HSE06+D3(BJ) predicts that Al1 In1 N2 (P3m1) has a theoretical smallest direct gap of 1.730 eV. Experiment gives Al0.5In0.5N (alloy, wurtzite, P63mc) an optical gap of 2.56 eV (film, sputtered on sapphire, degenerate n-type 10^20-10^21 cm-3, Burstein-Moss shifted).

DFT-PBEsol gives S1 Se3 Sn8 Te4 (C2/m) a density of 6.355 g/cm³, a mean distance to the nearest neighbour of 2.990 Å, a lattice constant a of 14.88 Å, a lattice constant b of 8.629 Å, a lattice constant c of 7.472 Å and a β of the conventional cell of 109.6 °.

DFT-PBE predicts that O5 W1 Zr1 (I4mm) has a theoretical band gap of 1.43 eV.

GW (G0W0@PBE) gives Al1 O4 Ta1 (P-4m2) a theoretical smallest direct gap of 4.417 eV.